DFT results

At the SCAN level, pyrite-type MgSe2 shows a volume per atom of 22.4 Å3/atom.

According to vdW-DF-cx, LiAgSc2Se3Te in P1 has a volume per atom of 28.2 Å3/atom.

According to r²SCAN, CuAuPt2 in P4/mmm, #123 has a volume per atom of 15.0 Å3/atom.

According to HSE12s, spinel nickel orthogermanate (at 12 GPa) has a net magnetization of 0.57 μB/atom.

According to HISS, ordered InAs0.4Sb0.6 in Imm2, #44 (-4.5% (001) biaxial strain) has a calculated VBM–CBM gap of 0.41 eV. Experiment gives unstrained InAs0.4Sb0.6 (alloy, F-43m) an optical gap of 0.1 eV (298 K, approximate composition of gap minimum; may be raised by Moss-Burstein shift, optical absorption).

According to r²SCAN, LuLaMgSiO6 in R3, #146 has a highest zone-center phonon frequency of the computed cell of 763.6 1/cm and a mixing energy relative to MgLa2SiO6 and MgLu2SiO6 in the R-3 structure of 25.91 meV per atom.

According to PBEsol, Li2Ni3Ti in P4/mmm, #123 (remark: without LO-TO splitting) has a top zone-centre optical mode of 533 1/cm.

At the TM level, Pt5CdP in P4/mmm, #123 (in the unit cell of MgPt5P) shows a N(E) within ~0.2 eV of EF of 0.437 states/eV per atom.

At the PBEsol level, Ga2Au2Te3Se in C2, #5 (-2.4% (001) biaxial strain) shows a min. optical phonon freq. at Γ (imag. as negative) of 10.62 1/cm.

At the PBEsol level, Ga4CO4 in I-4, #82 (+1% [110] uniaxial strain) shows a volume per atom of 13.0 Å3/atom.

According to PBEsol, TiVW2 in P4/mmm has a min. optical phonon freq. at Γ (imag. as negative) of 100.3 1/cm, a phonon-limited basal-plane resistivity at 300 K of 14.24 μΩ·cm, a phonon-induced electrical resistivity in the c direction at 300 K of 16.35 μΩ·cm, an electron-phonon coupling constant λ of 0.813 and an electron mean free path at 300 K of 3.825 nm.

According to PET-MAD-S 1.6+D3(BJ) (machine-learned potential), LiNa3H4Se4 in P1, #1 (remark: doubtful) has an incompressibility of 13 GPa.

According to PBEsol, TiVCN in R-3m, #166 has an incompressibility of 307 GPa.

According to PBEsol, Au4Ti in I4/m, #87 has a volume per atom of 16.5 Å3/atom.

According to rVV10, Ga2S2BrI in Pmm2, #25 has a calculated VBM–CBM gap of 0.69 eV.

At the optB88-vdW level, PdAuY2 in Fm-3m, #225 (remark: doubtful: it includes the strain energy of another functional's geometry) shows a formation energy from the elements of -0.95 eV atom⁻¹.